crystal; space group; theory; remark; ΔE_mix vs. P3221 SiO2 and P3221 GeO2 [meV per atom]
Si2GeO6; C2; PBE; doubtful: it includes the strain energy of another functional's geometry; 12.38